DFT results

Within HISS+SOC, AsP7S12 [P1] (remark: doubtful: it includes the strain energy of another functional's geometry) is found to have an enthalpy of mixing ΔH_mix from the P21/c end members As2S3 and P2S3 of -1.100 meV per atom.